a shorted capacitor of wurtzite AlN (0001) between Pt(111) electrodes (8 cation planes thick, fcc Pt strained to fit the film, abrupt single-domain model, with 1/3 N added for each outermost cation at its top interface, polarized toward the top interface) was studied in LDA on r²SCAN+rVV10 geometries (remark: not checked against measurements; an electrode reconstructed; an electrode reconstructed in the reference capacitor), where its change in conduction band offset at the top electrode relative to the stoichiometric interface equals -0.39 eV. The band of the bend of CH bonded to two C and three W (mixed with the C-C stretch of CH bonded to two C and two W; bend of CH bonded to two C and W; the 2nd highest in wavenumber of 3 such; one mode per cell) at the reacting site after the step RuCp2 → Ru(C5H5)* + C5H5* on bare W(110) (1.1 nm² cell) was studied in rev-vdW-DF2 (remark: such values missed their lab check in r2SCAN+rVV10; the product may have lower forms), where its ν̃_harm equals 889 cm-1.